Ti<sub>2</sub>CuAl<sub>3</sub> (R-3m), (11-20) plane strained biaxially by +1.5%; MACE-MPA-0 (machine-learned potential); wavenumber of the lowest-lying optical phonon at the Brillouin zone centre (negative if imaginary) 85.16 cm-1
8H-SiC (P63mc), -3% uniaxial strain along [1-100]; r²SCAN; wavenumber of the lowest-lying optical phonon at the Brillouin zone centre (negative if imaginary) 112.7 cm-1; mean clamped-ion dielectric constant 6.561; mean long-wavelength refractive index 2.561 [measured: unstrained SiC (3C, F-43m): electronic permittivity = 6.52; unstrained SiC (phase not stated): refractive index = 2.68 (average)]
ScZrN (P-6m2), (11-20) plane strained biaxially by -0.75%; HSE06; wavenumber of the lowest-lying optical phonon at the Brillouin zone centre (negative if imaginary) 51.71 cm-1
In<sub>2</sub>AlN<sub>3</sub> (P-3m1), (0001) plane strained biaxially by +1.6%; r²SCAN; wavenumber of the lowest-lying optical phonon at the Brillouin zone centre (negative if imaginary) 112.7 cm-1; directionally averaged lattice thermal conductivity κ<sub>L</sub> at room temperature 4.797 W/mK; lattice contribution to the thermal conductivity normal to the c axis at room temperature 4.314 W/mK; c-axis phonon thermal conductivity κ<sub>ph</sub> at room temperature 5.763 W/mK; direction-averaged lattice contribution to the thermal conductivity at room temperature with every element isotopically pure 4.799 W/mK